First-principles data

r²SCAN run on amorphous (SiO2)0.857(Y2O3)0.109(Al2O3)0.034 (remark: a learned potential made the glass) finished: per-atom formation energy = -3.072 eV/atom